{"compound": "CdZn3Se2Te2", "space_group": "Cm", "method": "TM", "hole conductivity effective mass (directional harmonic mean) [m_e]": 0.249}
{"compound": "CaRh2GeP", "space_group": "I4mm, no. 107", "method": "r²SCAN+rVV10", "D(E) averaged from about 0.2 eV below to about 0.2 eV above EF [states/eV per atom]": 0.490}
{"compound": "ordered Zr0.5Ti2.5GaN", "space_group": "Amm2, no. 38", "method": "DFT (PBEsol)", "D(E) averaged from about 0.2 eV below to about 0.2 eV above EF [states/eV per atom]": 0.607, "polycrystalline shear modulus in the Voigt-Reuss-Hill approximation [GPa]": 109.2, "VRH Young's modulus [GPa]": 267.6, "Poisson's ratio (Hill)": 0.226, "longitudinal wave velocity of the polycrystalline aggregate [km s⁻¹]": 7.183, "polycrystalline transverse sound velocity [km s⁻¹]": 4.276}
{"compound": "WMoGa", "space_group": "I4mm, no. 107", "method": "DFT (r2SCAN)", "density [g/cm³]": 12.61, "mean distance to the closest neighbouring atom [Å]": 2.694, "a-axis length [Å]": 3.259, "c [Å]": 8.667, "average of the 10 shortest interatomic distances from the W site [Å]": 2.749}
{"compound": "In2GaAlAs4", "space_group": "Pm", "method": "hybrid DFT (HSE06)", "density [g/cm³]": 5.068, "mean distance to the closest neighbouring atom [Å]": 2.504, "a-axis length [Å]": 7.213, "b lattice parameter [Å]": 4.170, "c [Å]": 7.230, "lattice angle β of the conventional cell [deg]": 109.4}
{"compound": "SrAcInO4", "space_group": "I4mm, no. 107", "method": "DFT (r2SCAN)", "calculated VBM–CBM gap [eV]": 3.27}
{"compound": "Sr2AlTaO6", "space_group": "R-3", "system": "on the lattice of Ca2AlTaO6", "method": "DFT (PBEsol)", "εs": 19.2, "observed": "unstrained Sr(Al0.5Ta0.5)O3 (alloy, perovskite, Fm-3m): static permittivity 12 (ceramic, microwave frequency)"}
{"compound": "MgPtCuIn", "space_group": "F-43m, no. 216", "method": "DFT (PBEsol)", "compression modulus [GPa]": 123}
{"compound": "Sc2As", "space_group": "P4/nmm", "method": "DFT (PBEsol)", "compression modulus [GPa]": 92}
{"compound": "KB2TaO6", "space_group": "R-3, no. 148", "method": "r²SCAN+D3(BJ)", "remark": "doubtful", "hole conductivity effective mass (directional harmonic mean) [m_e]": 3.881}
{"compound": "MoPtZn", "space_group": "P4mm", "method": "AM05", "ΔHf [eV atom⁻¹]": -0.22}
{"compound": "Cs2Sr2PBi", "space_group": "P4mm, no. 99", "system": "+3% biaxial strain in the (100) plane", "method": "DFT (PBEsol)", "remark": "doubtful", "mean high-frequency relative permittivity": 6.699, "orientationally averaged refractive index in the long-wavelength limit": 2.588}